DFT results

[r2SCAN+rVV10] glassy SiO_x at x = 1.75 (Si40O70 structural model), reaction Si-O + HBr → Si-Br + H-O of one molecule with one Si-O bond, at one 1.65 Å bond picked for a low transition state, with the attacked Si bonded to 3 O and 1 Si, and the leaving O to 2 Si at an angle of 135° to the bond, at the transition state (remark: the glass is a bond-switching model): distance from the attacked Si to the leaving O = 2.19 Å, distance from the attacked Si to the molecule's Br = 2.48 Å, distance from the molecule's Br to the transferred H = 2.23 Å, distance from the leaving O to the transferred H = 0.98 Å